| crystal | space group | system | theory | result |
|---|---|---|---|---|
| B19 MoRh | Pmma | -1.2% uniaxial strain along [100] | LAK | DOS near E_F (about ±0.2 eV) 0.797 states/eV per atom; ⟨v_F⟩ 5.105 10⁵ m/s |
| Nb2MoGe2Si4 | C2 | at 6 GPa | N12 | V/N 14.1 Å³ per atom |
| FeNiPt2 | P-1 | - | HSE | computed E_gap 0.00 eV |
| Fe8Co4PbGe3 | P-43m | - | HSE | computed E_gap 0.00 eV |
| TbPtSb | F-43m | - | HSE | maximum local spin moment 5.934 Bohr magnetons |
| PtNi7 | Cmmm | +2.4% (001) biaxial strain, out-of-plane dimension fixed | GGA-PBEsol | computed E_gap 0.00 eV |
| MnSn2 | I4/mcm | under biaxial strain of +2.4% in the (110) plane | optB88-vdW | net spin moment 0.90 μB/atom |
| ScCsTe2O8 | P-3m1 | with the lattice vectors of ScCsSe2O8 | SCAN | computed E_gap 3.50 eV |
| KLiZn3O4 | Cm | - | MACE-MPA-0+D3(BJ) (machine-learned potential) | V/N 12.5 Å³ per atom |
| C12H11Cl3CoN6 | P-1 | pressure: 0.5 GPa | OFR2 | net spin moment 0.09 μB/atom |
| MnFePtNi5 | Amm2 | on the lattice of MnFeCoNi5 | HSE | net spin moment 1.44 μB/atom |
| Ag5Cu2Au | Amm2 | - | GGA-PBEsol | V/N 15.6 Å³ per atom |